PBEsol+DMFT gives CaRh2GaSi in I4mm a largest lasting moment of a d shell in the paramagnet of 0.008 μB, a largest instantaneous moment of a d shell of 1.137 μB and a mass enhancement of the quasiparticles of 1.042. PBEsol+DMFT gives Al₂AsNi₃ in R3̄m (on the lattice of Mg2Ni3As) a largest lasting moment of a d shell in the paramagnet of 0.062 μB, a largest instantaneous moment of a d shell of 0.979 μB and a mass enhancement of the quasiparticles of 1.258. PBEsol+DMFT predicts that As₂Co₂TiV in P4̄m2 has a largest lasting moment of a d shell in the paramagnet of 0.913 μB, a largest instantaneous moment of a d shell of 2.018 μB and a mass enhancement of the quasiparticles of 1.584. PBEsol+DMFT gives WMoRuPt in Pmmm a largest lasting moment of a d shell in the paramagnet of 0.074 μB, a largest instantaneous moment of a d shell of 1.752 μB and a mass enhancement of the quasiparticles of 1.090. PBEsol+DMFT gives Sc3RhIn2 in P4/mmm a largest lasting moment of a d shell in the paramagnet of 0.066 μB, a largest instantaneous moment of a d shell of 1.203 μB and a mass enhancement of the quasiparticles of 1.027. PBEsol+DMFT predicts that delafossite PdCoO2 in R-3m (+1.2% shear strain between [11-20] and [1-100]) has a largest lasting moment of a d shell in the paramagnet of 0.049 μB, a largest instantaneous moment of a d shell of 1.030 μB and a mass enhancement of the quasiparticles of 1.220. PBEsol+DMFT gives BiRhSe in P2₁3 (at 10 GPa) a largest lasting moment of a d shell in the paramagnet of 0.000 μB and a largest instantaneous moment of a d shell of 1.148 μB. PBEsol+DMFT predicts that FeIrPt₂ in Pmmm (remark: not the ground state) has a largest lasting moment of a d shell in the paramagnet of 2.475 μB and a largest instantaneous moment of a d shell of 2.757 μB. PBEsol+DMFT gives Cl₆PdS₂ in P1̄ a largest lasting moment of a d shell in the paramagnet of 0.000 μB and a largest instantaneous moment of a d shell of 0.809 μB. PBEsol+DMFT gives Mg₂Mn₃O₈ in P6₃mc a largest lasting moment of a d shell in the paramagnet of 2.946 μB and a largest instantaneous moment of a d shell of 3.144 μB. PBEsol+DMFT predicts that Pd7In in I4/mmm has a largest lasting moment of a d shell in the paramagnet of 0.086 μB, a largest instantaneous moment of a d shell of 0.705 μB and a mass enhancement of the quasiparticles of 1.156. PBEsol+DMFT predicts that AsHfPTi in P6̄m2 has a largest lasting moment of a d shell in the paramagnet of 0.086 μB, a largest instantaneous moment of a d shell of 1.611 μB and a mass enhancement of the quasiparticles of 1.111. PBEsol+DMFT gives HfMo₂N in P4/nmm a largest lasting moment of a d shell in the paramagnet of 0.105 μB, a largest instantaneous moment of a d shell of 1.746 μB and a mass enhancement of the quasiparticles of 1.090. PBEsol+DMFT gives AlPd₂SbZr₂ in I4̄2d a largest lasting moment of a d shell in the paramagnet of 0.000 μB and a largest instantaneous moment of a d shell of 0.817 μB. PBEsol+DMFT predicts that CHf₃N₃Ti in Pm3̄m has a largest lasting moment of a d shell in the paramagnet of 0.212 μB, a largest instantaneous moment of a d shell of 1.473 μB and a mass enhancement of the quasiparticles of 1.183. PBEsol+DMFT predicts that CoMnNiPt in Pmmm (+0.75% biaxial strain in the (001) plane) has a largest lasting moment of a d shell in the paramagnet of 3.715 μB and a largest instantaneous moment of a d shell of 3.851 μB. PBEsol+DMFT predicts that Ga₂Mg₃Rh in Immm (+1% uniaxial strain along [100]) has a largest lasting moment of a d shell in the paramagnet of 0.067 μB, a largest instantaneous moment of a d shell of 1.048 μB and a mass enhancement of the quasiparticles of 1.039. PBEsol+DMFT gives titanium trisulphide in Cmcm a largest lasting moment of a d shell in the paramagnet of 0.023 μB and a largest instantaneous moment of a d shell of 1.448 μB. PBEsol+DMFT gives In₃LiMn₄Sn₄ in I4mm a largest lasting moment of a d shell in the paramagnet of 3.429 μB and a largest instantaneous moment of a d shell of 3.589 μB. PBEsol+DMFT predicts that FeGa in Cmcm (remark: not the ground state) has a largest lasting moment of a d shell in the paramagnet of 1.591 μB, a largest instantaneous moment of a d shell of 2.215 μB and a mass enhancement of the quasiparticles of 3.837. PBEsol+DMFT gives Br₅Cs₂MoO in I4mm (on the lattice of Cs2MoOCl5) a largest lasting moment of a d shell in the paramagnet of 0.921 μB and a largest instantaneous moment of a d shell of 1.758 μB. PBEsol+DMFT predicts that Au₃Fe in Pmmn (on the lattice of TaAu3) has a largest lasting moment of a d shell in the paramagnet of 2.850 μB and a largest instantaneous moment of a d shell of 2.923 μB. PBEsol+DMFT predicts that NiPtSr in Imma has a largest lasting moment of a d shell in the paramagnet of 0.171 μB, a largest instantaneous moment of a d shell of 0.969 μB and a mass enhancement of the quasiparticles of 1.508. PBEsol+DMFT predicts that LiNi2P2 in I4/mmm has a largest lasting moment of a d shell in the paramagnet of 0.058 μB, a largest instantaneous moment of a d shell of 0.990 μB and a mass enhancement of the quasiparticles of 1.221.